Task: estimate the r2SCAN meta-GGA result for an ultrathin sheet of Bi₂NiF₈.
Answer: electron affinity 5.03 eV

Q: What does DFT (PBEsol) give for a neutral zinc antisite on the gallium site in GaZnAg₃Mg in P2₁/m (36-atom cell, from the pure elements)?
A: The E_form is 0.10 eV.

Q: What does DFT (PBEsol) give for Sb substituting for As in CuAl3As2Se2 in P-4m2 (1 in 8)?
A: The substitution energy E_sub is 0.96 eV.

Task: estimate the mBEEF result for a neutral Al vacancy (next to 4 Al and 12 Mn) in HfMn8Al3 in P3m1 (36-atom cell).
Answer: density of states N(E) averaged over approximately EF ± 0.4 eV 1.133 states/eV per atom, spin polarization around the Fermi energy -28.13 %, total spin magnetic moment of the cell 71.15 μB and maximum local spin moment 3.383 μB

Task: estimate the HSE06+D3(BJ) result for a neutral vacancy on the selenium sublattice (site 4 of 4) in ReW₂NbSe₈ in Imm2 (24-atom cell).
Answer: calculated widest gap in the density of states around EF 0.822 eV and calculated highest occupied to lowest unoccupied eigenvalue gap 0.822 eV

Q: What does HSE06 hybrid DFT give for Zn substituting for Ti (6-fold site) in Ti3C2Si in P63/mmc (1 in 24)?
A: The density of states N(E) averaged over approximately EF ± 0.4 eV is 0.230 states/eV per atom.

Task: estimate the BLYP result for a (001)-oriented surface of Hf₄ScN₄ in I4/m (6.7 Å film).
Answer: density of states N(E) averaged over approximately EF ± 0.2 eV 0.445 states/eV per atom

Q: What does r2SCAN meta-GGA give for substitutional tungsten on the niobium site in Nb₆Mg₃O₁₁ in P3̄m1 (1 in 12)?
A: The substitution energy E_sub is 1.82 eV.

Task: estimate the r2SCAN meta-GGA result for a (101̄0)-oriented film of VTl₂AgCl₆ (about 12 Å thick (on the ordered crystal's own axes), with I for the outermost Cl).
Answer: calculated band gap 0.64 eV

Q: What does DFT-LDA give for Y2MoWAs6 in Pm (remark: doubtful: it includes the strain energy of another functional's geometry)?
A: The mixing energy relative to YWAs₃ and YMoAs₃ in the P21/m structure is -0.075 meV/atom.

Task: estimate the MS1 result for a neutral Nb interstitial in Ca6NbO8 in I4/mmm (30-atom cell, from the pure elements) (remark: doubtful: it includes the strain energy of another functional's geometry).
Answer: E_form 4.41 eV

Q: What does HSEsol give for a (100)-oriented surface of Ga₃In₂PAs₄ in Imm2 (8.2 Å film)?
A: The calculated minimum direct energy gap is 1.608 eV.

Task: estimate the HSE06 hybrid DFT result for a neutral silicon antisite on the phosphorus site in La₆SiP₂S₃ in C2/m (36-atom cell, from the pure elements) (remark: doubtful: it includes the strain energy of another functional's geometry).
Answer: E_form 2.19 eV

Q: What does r2SCAN+D3(BJ) give for substitutional selenium on the nitrogen site in Nb₅C₄N in R3̄m (1 in 4)?
A: The density of states N(E) averaged over approximately EF ± 0.4 eV is 0.357 states/eV per atom.

Task: estimate the v2-sregTM result for Ho2CF2 in P-3m1.
Answer: maximum local spin moment 3.897 μB

Q: What does DFT-LDA give for the (10-10) surface of Y3Sb2S in P-3m1 (14.4 Å film) (remark: doubtful: it includes the strain energy of another functional's geometry)?
A: The surface energy is 1.46 J/m².

Task: estimate the DFT (PBEsol) result for Ni₃CuCa₄Si₈ in C2/m.
Answer: density of states N(E) averaged over approximately EF ± 0.4 eV 0.312 states/eV per atom, Hill shear modulus 50.88 GPa, E_Hill 127.6 GPa, highest Γ-point phonon frequency of the simulation cell 384.8 1/cm, mixing energy relative to CaNiSi₂ and CaCuSi₂ in the P63/mmc structure -4.706 meV/atom and Poisson's ratio (Voigt–Reuss–Hill average) 0.254

Task: estimate the optB86b-vdW result for substitutional bismuth on the tin site (next to 1 Ge and 3 Sn) in Sn₂GeSi in P6₃mc (1 in 16).
Answer: density of states N(E) averaged over approximately EF ± 0.4 eV 0.280 states/eV per atom

Q: What does SOGGA give for a (101)-oriented surface of Al₂BaSi₂ in I4/mmm (12.0 Å film)?
A: The density of states N(E) averaged over approximately EF ± 0.2 eV is 0.368 states/eV per atom.

Task: estimate the EAM (force field) result for CoAgAl2 in I-4m2 (remark: doubtful: it relaxed to a cell whose proportions differ from the given one's by over 8%).
Answer: incompressibility 128 GPa

Q: What does DFT (PBEsol) give for the (101) surface of HfTi2Zn3 in P4/mmm (12.0 Å film)?
A: The surface energy is 2.17 J/m².

Task: estimate the r2SCAN meta-GGA result for a (112̄0)-oriented surface of ZnAgHf in P6̄m2 (6.8 Å film).
Answer: work function 4.47 eV

Q: What does PET-OMat-S (machine-learned potential) give for a neutral vacancy on the aluminum sublattice (next to 3 P and 1 Sb) in Al₂PSb in R3m (72-atom cell, from the pure elements)?
A: The E_form is 2.50 eV.

Q: What does r2SCAN+SOC give for a neutral Cu-on-Ge antisite in CuTiGe in P63mc (36-atom cell)?
A: The density of states N(E) averaged over approximately EF ± 0.4 eV is 0.468 states/eV per atom.